First-principles data

[rev-vdW-DF2//r2SCAN+rVV10] clean Mo(110) surface, reaction [C6H6N]* + Mo(NtBu)2(NMe2)2 → NMe2* + [C6H6N]Mo(NtBu)2(NMe2)* (Mo(NtBu)2(NMe2)2 = bis(tert-butylimido)bis(dimethylamido)molybdenum) at a full inhibitor layer of aniline (bound by aniline → C6H6N* + ½ H2; 2.6 per nm²), less one molecule per cell,, cell footprint 1.54 nm² (remark: not checked against measurements; an unconfirmed saddle): apparent activation energy relative to the separated reactants = -0.63 eV, transition-state energy relative to the adsorbed state = 0.28 eV
[r2SCAN+rVV10//rev-vdW-DF2] reaction Co(Cp)* + O* → Co(cyclo[CCHCHCHCH])* + OH* on Co(0001) (remark: this method puts whole depositions too far uphill): energy of reaction with all species adsorbed separately = 0.27 eV
[scalar-relativistic LDA] an isolated pair of neutral Ca and Zn atoms, lowest electronic state found, spin-unrestricted (remark: unlike r2SCAN's): number of unpaired electrons (nα − nβ) at r = 0.3 Å = 0.00, number of unpaired electrons (nα − nβ) at r = 2.4 Å = 0.00
[HSE06] an interstitial O2 molecule in amorphous In-Ga oxide (In:Ga = 1:1), at a site beside a void where it rests at charge 0 as a triplet O2 molecule, with O bonded to no metal, and O bonded to no metal (remark: a learned potential made the glass; not checked against measurements, and a related check on crystals missed; one site in one model): effective electron–electron correlation energy U = 0.25 eV
[PBEsol (partly with r2SCAN force constants) + T-matrix and Boltzmann transport] zinc-blende GaAs in F-43m, interstitial Al, charge +3, no free-carrier scattering, 1e20 defects/cm³ (remark: the same calculation in r2SCAN missed its lab check on dopants that give free carriers; the defect's scattering is probably a little low): κ_lat at 300 K with boundary scattering (L = 20 nm) = 4.32 W m⁻¹ K⁻¹, κ_lat at 300 K with boundary scattering (L = 100 nm) = 8.02 W m⁻¹ K⁻¹, κ_lat at 300 K with boundary scattering (L = 1000 nm) = 14.7 W m⁻¹ K⁻¹
[LAK ΔSCF on r2SCAN geometries] amorphous InGaZnO4 (cooled at 3 K/ps), Zn atom (with a share of the trapped electrons; neighbours O at 1.94, 2.06 and 2.15 Å; nearest metal Ga at 2.44 Å; 1.74 Å from the defect) at an O vacancy (charge 0; the missing O was bonded to 1 In, 1 Ga and 2 Zn; nearest metals Zn at 1.7 Å, Ga at 1.8 Å, Zn at 2.3 Å, In at 2.4 Å and Zn at 2.9 Å) (remark: not checked against measurements; a learned potential made the glass): Zn 2p XPS binding energy shift vs. the mean over Zn atoms in the defect-free film = 0.17 eV
[PW6B95-D3(BJ)//ωB97X-D3(BJ)] the reactant complex of the gas-phase ligand exchange WOCl4 + AlH(CH3)2 → WH(O)Cl3 + Al(CH3)2Cl, singlet (remark: not checked against measurements): relative enthalpy at 298 K (vs. separated reactants) = -107.6 kJ/mol
[PBEsol ΔSCF on r2SCAN+rVV10 geometries] clean Ru(0001) surface, C atom (bonded to 3 H and Al, and to Ru of the surface; one of 2 alike) of intact adsorbed AlHMe2, 0.99 nm⁻² coverage (remark: its lab check passed, but had no case like this; at best metastable, as a reacted form is lower): Fermi-referenced C 1s XPS binding energy calibrated to a single measured peak = 283.40 eV
[rev-vdW-DF2] decomposition of adsorbed Al(acac)(CH3) to adsorbed Al(CH3) and an adsorbed acetylacetonate ligand on the Al/Ni-terminated (110) surface of NiAl, acac: acetylacetonate (remark: this method missed its lab check; DFT didn't follow the whole path): Ea from the adsorbed reactant = 0.96 eV
[RPBE + a Boltzmann size-effect model] A15 Mo3Ge, orientation-averaged, single crystal, diffuse surface scattering (p = 0) (remark: not checked against measurements; its bulk resistivity comes from a calculation that missed its lab check): electrical resistivity at T = 295 K for a square cross-section interconnect line with 5 nm width = 35.2 μΩ cm, electrical resistivity at T = 295 K for a square cross-section interconnect line with 10 nm width = 25.7 μΩ cm, electrical resistivity at T = 295 K for a square cross-section interconnect line with 20 nm width = 21.0 μΩ cm, electrical resistivity at T = 295 K for a square cross-section interconnect line with 50 nm width = 18.4 μΩ cm
[DD-r2SCAN] wurtzite AlN, Zn_Al, ground-state structure at each charge state q (remark: not checked against measurements): P_min (q = 0), lowest principal value of the elastic dipole tensor Pij (P > 0 for expansion) = 3.0 eV, middle principal value of the elastic dipole tensor Pij at q = 0 (positive = expands the crystal) = 7.6 eV, largest principal value of the elastic dipole tensor in charge state 0 (positive for lattice expansion) = 7.6 eV
[transition-state theory on ωB97M-V//r2SCAN+rVV10] a-SiO2 with an OH site density of 4.1 sites/nm², reaction [CHO2]* + HfCl4 → Cl* + [CHO2]HfCl3 at a full inhibitor layer of HCOOH (bound by HCOOH + OH* → CHO2* + H2O; 4.1 per nm²), 1.45 nm² supercell, gas pressure 10 Pa (remark: not checked against measurements; from a constrained structure, not a true saddle; one patch of a glass that a learned potential made; the slab has a lower form; with estimated vibrations): lg(r_net / s⁻¹) per site, competing pathways excluded, T = 150 °C = -3.3, lg(r_net / s⁻¹) per site, competing pathways excluded, T = 250 °C = -0.7, lg(r_net / s⁻¹) per site, competing pathways excluded, T = 350 °C = -0.7